B2AsP in P-4m2 / G0W0 from r2SCAN / Nv*K* (holes, G_0W_0): 1.1 / hole mass mh at the G_0W_0 level (min. over directions): 0.36 mₑ / G0W0 hole effective mass along the heaviest direction: 0.40 mₑ / assured Nv*K* for holes from single-shot GW: 1.1 / assured G0W0 hole DOS effective mass: 0.41 mₑ
ScSbS3 in #160 / G0W0 from r2SCAN / Nv*K* (holes, G_0W_0): 2.9 / hole mass mh at the G_0W_0 level (min. over directions): 0.50 mₑ / G0W0 hole effective mass along the heaviest direction: 1.12 mₑ / assured Nv*K* for holes from single-shot GW: 2.9 / assured G0W0 hole DOS effective mass: 1.61 mₑ
calcite-type ScBO3 / G0W0 from r2SCAN / Nv*K* (holes, G_0W_0): 10.1 / hole mass mh at the G_0W_0 level (min. over directions): 2.51 mₑ / G0W0 hole effective mass along the heaviest direction: 6.00 mₑ / assured Nv*K* for holes from single-shot GW: 1.9 / assured G0W0 hole DOS effective mass: 3.81 mₑ
2H-GaSb / G0W0 from r2SCAN / Nv*K* (holes, G_0W_0): 0.9 / hole mass mh at the G_0W_0 level (min. over directions): 0.16 mₑ / G0W0 hole effective mass along the heaviest direction: 0.70 mₑ / assured Nv*K* for holes from single-shot GW: 0.9 / assured G0W0 hole DOS effective mass: 0.21 mₑ